ScRb2CsF6 in Fm-3m, cubic by HISS -> calculated band gap 8.67 eV
IrLa2 in P-3m1, trigonal by rev-vdW-DF2 -> density of states within about 0.2 eV of the Fermi level 0.773 states/eV per atom, mean Fermi velocity 3.953 10⁵ m/s
(1 1 0) Ir2MnHf surface in Fm-3m, cubic, 4.4 Å thick by r2SCAN+rVV10 -> net moment 1.15 μB per atom
Ga2InTeSSe in Cm, monoclinic by M06-SX -> calculated band gap 1.57 eV
chalcopyrite GaCuSe2, Nb-on-Ga substitution (Nb_Ga), 1/10 substitution by HSE06 hybrid DFT -> calculated widest gap near the Fermi level 1.124 eV, calculated gap between filled and empty levels 1.124 eV, net spin moment of the cell 2 μB, largest spin moment on one atom 1.435 μB [experiment: undoped GaCuSe2 (chalcopyrite, I-42d): band gap = 1.7 eV (direct)]
LiCu2Si in Fm-3m, (110) surface, 4.0 Å film by optB88-vdW (remark: doubtful: it includes the strain energy of another functional's geometry) -> surface energy 1.12 J/m²
ZnSn3Cd2O6 in Cm, monoclinic, neutral Cd-on-Sn antisite defect (Cd_Sn) (site 3 of 3), 24-atom simulation cell by HSE06+D3(BJ) -> calculated widest gap near the Fermi level 0.866 eV, calculated gap between filled and empty levels 0.405 eV
AgIrMoW, (001)-oriented film, thickness: approx. 10 Å, indexing: ordered cell, substitution: Nb for outermost Mo by HISS+SOC -> density of states within about 0.2 eV of the Fermi level 0.439 states/eV per atom
Ni2PdGe2 in P1, triclinic, In-on-Pd substitution (In_Pd) (12-fold site), 1/6 substitution by r2SCAN meta-GGA -> lattice constant a 3.703 Å, lattice constant b 5.289 Å, lattice constant c 7.005 Å, mean distance from the doped site to its 12 nearest neighbours 2.813 Å, change in volume per atom 2.182 %
(0 0 1) orthorhombic VGdO3 surface, 7.9 Å thick by DFT (PBEsol) (remark: not the ground state) -> mean distance to the nearest neighbour 2.005 Å, distance between the film's outermost nuclei 6.934 Å, shortest distance between two atoms 1.892 Å
(1 0 0) TiZrO4 surface in P-421m, tetragonal, 4.7 Å thick by DFT-LDA -> ionization potential 8.01 eV
(0 0 1) AgBaF5 surface in P-1, triclinic, 7.6 Å thick by r2SCAN+D3(BJ)-ATM (remark: doubtful: it includes the strain energy of another functional's geometry) -> surface energy 0.29 J/m²